We ran r2SCAN+D3(BJ) on Ag2 Al1 Ga1 Se6 Zn2 (P1) and found that its me* is 0.13 m0. When Al2 Cu1 P1 Se2 (I-4m2) is calculated with GGA-PBEsol (remark: doubtful), the me* is 0.23 m0. We ran SOGGA on SiS2 (silicon disulfide) (C2/m) (remark: doubtful) and found that its me* is 0.67 m0. When Cr1 H6 La1 (R-3m) is calculated with HSE (remark: not the ground state), the me* is 0.42 m0. We ran HSE on Mg1 Pb1 Se1 Te1 (Pmn21) and found that its me* is 0.25 m0. When Mg2SeS (P-4m2) (-1% uniaxial strain along [100]) is calculated with mBEEF, the me* is 0.30 m0. We ran LAK on Fr1 Na1 Rb1 Sb1 (P-3m1) and found that its me* is 0.14 m0. When Au1 Ba2 Br1 S2 (R-3m) is calculated with r²SCAN, the me* is 0.72 m0.